First-principles data

At the ωB97M-V//r2SCAN+rVV10 level, the reaction Ru(tmm)(CO)3 → Ru(tmm)(CO)2* + CO (Ru(tmm)(CO)3 = tricarbonyl(trimethylenemethane)ruthenium) at a full inhibitor layer of (dimethylamino)trimethylsilane (bound by SiMe3(NMe2) + H* → SiC3H9* + C2H7N; 2.8 per nm²), less one molecule per cell, on a-SiO2 with a surface OH coverage of 4.1 per nm² (1.45 nm² cell) (remark: not checked against measurements; one patch of a glass that a learned potential made; the slab has a lower form) shows a ΔE‡ relative to the separated reactants of 1.06 eV, an energy barrier with respect to the adsorbed state of 1.77 eV, an ETS(inhibited) − ETS(uninhibited), each at its best site of 0.22 eV, a ΔEr for forming the adsorbed products from the non-interacting reactants of 0.50 eV and a reaction energy between isolated reactants and isolated products of 0.74 eV.